Mg$_2$InSbN$_4$ (space group #31), Si dopant on a Sb site
functional: r2SCAN with HSE06 band edges
(0/-) level relative to the valence band maximum: 1.05 eV
(0/-) level's depth below the conduction band minimum: 1.19 eV